Computed values

Task: estimate the DFT-PBEsol result for the band of the antisymmetric P-H stretch of PH2 bonded to Ge (one mode per cell) at the reacting site after the step PH3(g) → PH2* + H* (at two bonded surface atoms (bare Ge and bare Ge)) on otherwise H-covered Ge(110) (1.4 nm² cell) (remark: the product may have lower forms).
Answer: average bond length for the stretching mode 1.438 Å